Calculated properties

| formula | symmetry | system | functional | remark | result |
|---|---|---|---|---|---|
| Ni3In2 | P-3m1 | on the lattice of Ag3In2 | MS0 | - | electronic DOS in a window of about ±0.2 eV centered on the Fermi energy 1.167 states/eV per atom; spin polarization near the Fermi level -50.84 %; largest local magnetic moment (spin contribution) 1.144 μ_B |
| Co$_{2}$Y$_{4}$Mg$_{3}$ | P2/m, no. 10 | - | MS-PBEl | - | electronic DOS in a window of about ±0.2 eV centered on the Fermi energy 0.790 states/eV per atom |
| InSnO$_{4}$ | I$\bar{4}$m2, no. 119 | - | r²SCAN | - | electronic DOS in a window of about ±0.2 eV centered on the Fermi energy 1.107 states/eV per atom |
| CoIr$_{3}$ | I4/mmm, no. 139 | under uniaxial strain of +2% in the [001] direction | OFR2 | - | electronic DOS in a window of about ±0.2 eV centered on the Fermi energy 1.131 states/eV per atom; Fermi velocity averaged over the Fermi surface 4.328 10⁵ m/s; spin polarization near the Fermi level 1.78 %; largest local magnetic moment (spin contribution) 1.366 μ_B |
| CuPtW | I4mm, no. 107 | - | r²SCAN | - | electronic DOS in a window of about ±0.2 eV centered on the Fermi energy 0.441 states/eV per atom; Fermi velocity averaged over the Fermi surface 4.929 10⁵ m/s |
| Mo$_{2}$NbS$_{3}$Se$_{3}$ | P3m1, no. 156 | +1% uniaxial deformation along [1$\bar{1}$00], cell otherwise fixed | r2SCAN-L | - | electronic DOS in a window of about ±0.2 eV centered on the Fermi energy 0.327 states/eV per atom |
| Ca3ZnO | Pm-3m | +2% biaxial strain in the (110) plane, other dimensions held | AM05 | - | electronic DOS in a window of about ±0.2 eV centered on the Fermi energy 0.635 states/eV per atom; E$_{strain}$ 6.800 meV/atom; average in-plane stress (tensile positive) 2.413 GPa |
| SnAlNi | F$\bar{4}$3m, no. 216 | constrained to the NiAlGe lattice | LDA | - | electronic DOS in a window of about ±0.2 eV centered on the Fermi energy 0.286 states/eV per atom; Fermi velocity averaged over the Fermi surface 10.48 10⁵ m/s; largest local magnetic moment (spin contribution) 0.000 μ_B |
| Au$_{3}$NiTi$_{4}$ | P4/mmm, no. 123 | - | v2-sregTM | - | electronic DOS in a window of about ±0.2 eV centered on the Fermi energy 1.305 states/eV per atom |
| Pb2Hg2SeTe3 | Pmm2 | - | LDA | - | electronic DOS in a window of about ±0.2 eV centered on the Fermi energy 0.311 states/eV per atom |
| Co$_{3}$FeSi$_{2}$ | C2/m, no. 12 | - | HSE12s | - | electronic DOS in a window of about ±0.2 eV centered on the Fermi energy 0.098 states/eV per atom; spin polarization near the Fermi level 79.87 %; largest local magnetic moment (spin contribution) 3.423 μ_B |
| ZrPdNiAl | P-6m2 | - | r²SCAN | - | electronic DOS in a window of about ±0.2 eV centered on the Fermi energy 0.637 states/eV per atom |
| CoNiCu | P3m1 | - | GGA-PBEsol | - | electronic DOS in a window of about ±0.2 eV centered on the Fermi energy 1.057 states/eV per atom; Fermi velocity averaged over the Fermi surface 3.010 10⁵ m/s; spin polarization near the Fermi level -67.46 %; largest local magnetic moment (spin contribution) 1.585 μ_B; relative energy E$_{rel}$ (reference: P4/nmm structure) 47.72 meV/atom |
| NiCoRu$_{2}$Si$_{4}$ | Cmmm, no. 65 | - | GGA-PBEsol | doubtful: the average over energy may be far from the value at the Fermi level itself, and can even change the other way | electronic DOS in a window of about ±0.2 eV centered on the Fermi energy 0.635 states/eV per atom |
| ZnCu$_{3}$Te$_{4}$ | P$\bar{4}$3m, no. 215 | - | LDA | - | electronic DOS in a window of about ±0.2 eV centered on the Fermi energy 0.527 states/eV per atom |
| Cs2NaNbOF5 | I4mm | +1% uniaxial strain along [110] | TM | - | electronic DOS in a window of about ±0.2 eV centered on the Fermi energy 0.544 states/eV per atom |